DFT results

monoclinic HfO2 [P21/c], interstitial Rh, net spin 1 μB at charge +4 and 0 μB at charge +3; HISS (remark: an unsure charge correction; such values missed their lab check); full width at half maximum of the emission band at 0 K for electron capture at charge +4 0.52 eV
diamond cubic Si [#227], H-S pair (Hᵢ–S_Si), net spin 0 μB at charge +1 and 1 μB at charge 0; HISS (remark: depends on the cell's size; such values missed their lab check); full width at half maximum of the emission band at 0 K for hole capture at charge 0 0.07 eV
alpha-Al₂O₃, P dopant on an O site (PO), net spin 0 μB at charge +7 and 1 μB at charge +6; r2SCAN (remark: it has rearranged away from the named sites; one charge is never the lowest (negative U); the same atoms are lower as another defect; an unsure charge correction; such values missed their lab check); full width at half maximum of the emission band at 0 K for electron capture at charge +7 0.70 eV
monoclinic ZrO₂, Te dopant on an O site (TeO), on the O site with 3 Zr neighbours at a mean 2.09 Å, net spin 1 μB at charge +3 and 0 μB at charge +2, in a metastable form at charge +3; HISS (remark: it has rearranged away from the named sites; one charge is never the lowest (negative U); such values missed their lab check); full width at half maximum of the emission band at 0 K for electron capture at charge +3 0.55 eV
alpha-quartz SiO2 [P3221], interstitial O, net spin 1 μB at charge -1 and 0 μB at charge -2, in a metastable form at charge -1; DD-r2SCAN (remark: such values missed their lab check); full width at half maximum of the emission band at 0 K for electron capture at charge -1 0.80 eV; full width at half maximum of the emission band at 0 K for hole capture at charge -2 0.71 eV
zinc-blende Si₀.₅Ge₀.₅, Mn at an interstitial site (Mnᵢ), an ordered alloy, net spin 4 μB at charge +1 and 3 μB at charge 0; HSE06 (remark: the spin is unsure; such values missed their lab check); full width at half maximum of the emission band at 0 K for hole capture at charge 0 0.08 eV
cubic InP [#216], Ir dopant on an In site (IrIn), net spin 2 μB at charge 0 and 3 μB at charge -1; DD-r2SCAN (remark: the spin is unsure; such values missed their lab check); full width at half maximum of the emission band at 0 K for electron capture at charge 0 0.13 eV; full width at half maximum of the emission band at 0 K for hole capture at charge -1 0.13 eV
beta-Si₃N₄, C at an interstitial site (Cᵢ), net spin 2 μB at charge 0 and 1 μB at charge -1; HISS (remark: such values missed their lab check); full width at half maximum of the emission band at 0 K for electron capture at charge 0 0.48 eV; full width at half maximum of the emission band at 0 K for hole capture at charge -1 0.60 eV
wurtzite AlN [P63mc], interstitial C, net spin 2 μB at charge 0 and 1 μB at charge -1, in a metastable form at charge 0; r2SCAN (remark: the spin is unsure; such values missed their lab check); full width at half maximum of the emission band at 0 K for hole capture at charge -1 0.56 eV
4H-SiC, Tc dopant on a Si site (TcSi), on the hexagonal site of Si, net spin 1 μB at charge 0 and 0 μB at charge -1; HISS (remark: such values missed their lab check); full width at half maximum of the emission band at 0 K for electron capture at charge 0 0.35 eV; full width at half maximum of the emission band at 0 K for hole capture at charge -1 0.36 eV
monoclinic Ga₂O₃, Pt dopant on a Ga site (PtGa), on the Ga site with 6 O neighbours at a mean 2.00 Å, net spin 1 μB at charge 0 and 0 μB at charge -1; DD-r2SCAN (remark: a lower electronic state was found; the host also self-traps holes; such values missed their lab check); full width at half maximum of the emission band at 0 K for hole capture at charge -1 0.57 eV
wurtzite ZnO [P63mc], N on O's site, net spin 2 μB at charge +1 and 1 μB at charge 0; HISS (remark: one charge is never the lowest (negative U); such values missed their lab check); full width at half maximum of the emission band at 0 K for electron capture at charge +1 0.48 eV